{"compound": "disodium cyanamide", "space_group": "C2/m", "method": "r2SCAN", "volume [Å³ per atom]": 12.8}
{"compound": "Ba2 O5 Sc2", "space_group": "Pbam", "method": "HSE06", "calculated band gap E_g [eV]": 4.19}
{"compound": "CaPbZr2O6", "space_group": "Pmc21", "method": "r2SCANh", "magnetic moment [μB/atom]": 0.00}
{"compound": "gamma-iron orthosilicate", "method": "HSE06", "formation energy [eV per atom]": -2.15, "experiment": "formation enthalpy -1471.5 kJ/mol, or -2.1787 eV/atom (γ, spinel, 298 K, evaluated from phase equilibrium and calorimetric data)"}